Computed values

Within RPBE, Ti at the Σ11 (113)[1-10] symmetric tilt grain boundary in fcc Cu (one solute atom per 0.85 nm²) (remark: only its sign in r2SCAN was checked against measurements) is found to have a change in ideal work of separation per segregant atom, Rice-Wang thermodynamic model, segregant remaining at its as-fractured site (negative if embrittling) of 0.76 eV.
Zn at the (11-23)[1-100] symmetric tilt grain boundary of hcp Ru (Γ = 1/0.83 atoms/nm²) was studied in RPBE (remark: only its sign in r2SCAN was checked against measurements), where its effect of solute on work of separation, per solute atom, Rice-Wang (positive = cohesion-enhancing, negative = embrittling), ground-state solute site on either fracture surface equals -0.96 eV.
Within r2SCAN, Mo(C) Σ3 (112)/[1-10] symmetric tilt grain boundary, bcc Mo host with C at the boundary (Γ = 1/0.73 atoms/nm²) (remark: only its sign was checked against measurements) is found to have a change in ideal work of separation per segregant atom, Rice-Wang thermodynamic model, segregant remaining at its as-fractured site (negative if embrittling) of 0.04 eV and a change in work of separation per area, solute retained at the site exposed by cleavage of 0.01 J m⁻².